Computed values

rhombohedral Ru₂CoNi₂Al₃ (R3m) was studied in HSE06, where its net magnetic moment μ equals 0.5 μB per atom.

tetragonal Zr₂Co₂Au (P4/mbm) was studied in HSE03, where its density of states N(E) averaged over approximately E_F ± 0.2 eV equals 0.697 states/eV per atom.

Neutral antisite tin on the indium sublattice in rhombohedral Ni₃InSnSe₂ (R-3m) (28-atom host supercell) was studied in GAM, where its density of states N(E) averaged over approximately E_F ± 0.4 eV equals 0.574 states/eV per atom.

Within GGA-PBEsol, monoclinic Sc₅CuSe₅S₃ (Cm) is found to have a cell volume per atom of 22 A^3/atom.